Calculated properties

gaseous Ru(GeCl3)2(CO)4, from the crystal with space group P21/c, 2 formula units per primitive cell by rev-vdW-DF2 => net dipole moment 0.33 D, Ru-C bond length (avg.) 1.959 Å, Ru-Ge bond length (avg.) 2.522 Å
gaseous SnClF3 by ωB97X-D3(BJ) => permanent electric dipole moment (μ) 1.48 D
gaseous RuH(GeH3)(chd)(CO)2, chd: 1,3-cyclohexadiene by ωB97X-D3(BJ) (remark: a species has a lower, rearranged form) => permanent electric dipole moment (μ) 2.83 D
gaseous SiClI2CH3 by ωB97X-D3(BJ) => permanent electric dipole moment (μ) 1.77 D
gaseous V(N(CH3)2)3(SiH3) by ωB97X-D3(BJ) => permanent electric dipole moment (μ) 3.30 D
gaseous triplet CuH(SiH3)Cp by ωB97X-D3(BJ) (remark: a species has a lower, rearranged form; a species is a high-lying triplet, not what would really form) => permanent electric dipole moment (μ) 3.84 D
gaseous SiF3SiF3 by ωB97X-D3(BJ) => permanent electric dipole moment (μ) 0.00 D
gaseous Nb(CH3C(O)O)F4 by ωB97X-D3(BJ) => permanent electric dipole moment (μ) 3.57 D